First-principles data

Formula & Space group & Case & Method & Remark & Work function [eV] \\
\hline
Ta4RhCo & P4/mcc & (101) facet, 5.8-Å-thick slab & DFT (PBEsol) & - & 4.33 \\
SrCuGa2Al & I-4m2 & (100) surface, 10.5 Å film & WC & - & 3.70 \\
HfNbN2 & Pbcm & (110) facet, 8.0-Å-thick slab & r²SCAN+SOC & - & 3.61 \\
Sc2BiS & R-3m & (11-20) facet, 5.7-Å-thick slab & r²SCAN+SOC & - & 3.80 \\
Y3CuAl3Si2 & P-62m & (10-10) facet, 5.9-Å-thick slab & DFT (r2SCAN) & - & 3.07 \\
BaPdGa & P213 & (110) facet, 9.6-Å-thick slab & HSE12 & - & 2.22 \\
Co5CuGa4 & P4/mmm & (110) facet, 8.0-Å-thick slab & HSE12s & doubtful & 4.27 \\
La5GaSe4 & I4/m & (100) surface, 4.8 Å film & DFT (r2SCAN) & - & 2.62 \\
RuCo2Cu & I-4m2 & (100) surface, 3.5 Å film & DFT (PBEsol) & - & 4.89 \\
Ag2H2F5 & Immm & (100) facet, 3.5-Å-thick slab & hybrid DFT (HSE06) & - & 8.47 \\
BaVSn2F8 & P-1 & (110) facet, 10.4-Å-thick slab & vdW-DF2 & - & 3.61 \\
sodium bismuthide & P-3c1 & (10-10) facet, 13.5-Å-thick slab & HSE12s+SOC & - & 3.43 \\
La5ScZn4 & - & (110)-oriented slab, thickness ~8 Å, Hg replacing the outermost Zn atoms & vdW-DF-C09 & - & 2.52 \\
Mg3RhCu2In3 & - & (10-10) film, about 13 Å thick (on the ordered crystal's own axes), with Hg for the outermost In & hybrid DFT (HSE06) & - & 4.04 \\
WMo2O6 & P42/mnm & (001) facet, 4.0-Å-thick slab & hybrid DFT (HSE06) & - & 3.30 \\
LaAuCu2 & R3m & (11-20) facet, 6.4-Å-thick slab & r²SCAN+rVV10 & - & 3.50 \\
MnSbTe & P21/c & (001) facet, 11.8-Å-thick slab & DFT (PBEsol) & - & 4.64 \\
SrTaIr2Al & I-4m2 & (100) facet, 4.2-Å-thick slab & DFT (PBEsol) & - & 3.60 \\
Rh3Ni & Pm-3m & (111) facet, 8.6-Å-thick slab & hybrid DFT (HSE06) & doubtful: the cells may be in different spin or electronic states, so their differences needn't come from the stated change & 4.83 \\
IrCo4 & I4/mmm & (101) facet, 7.6-Å-thick slab & DFT (LDA) & - & 4.42 \\
PdCuAsO & P4/nmm & (100) surface, 7.8 Å film & DFT (LDA) & - & 5.30 \\
V7Mo2 & C2/m & (001) facet, 8.5-Å-thick slab & DFT (r2SCAN) & - & 3.72 \\
RuCuZn2 & R-3m & (11-20) surface, 13.4 Å film & hybrid DFT (HSE06) & - & 4.03 \\
HfZr3VN5 & I4mm & (110) surface, 9.0 Å film & DFT (r2SCAN) & not the ground state & 1.99 \\